CaPtAl [Pnma], dilute Zn solute by r2SCAN meta-GGA (remark: it replaces Al) => E_sol at the solubility limit 0.02 eV, ΔV on adding the solute -0.1 Å³ per solute atom
HgCd3Te4(210) surface [P-43m], top layer Hg (out of HgCd), then a half-occupied layer of Te, a half-occupied layer of Cd and 2 Te and, on the other side, top layer a half-occupied layer of Cd, then a half-occupied layer of Te, Cd (out of HgCd) and 2 Te by r2SCAN+rVV10 => mean surface excess energy per unit area 0.36 J/m2, isotropic part of the mean tensile surface stress 0.2 N/m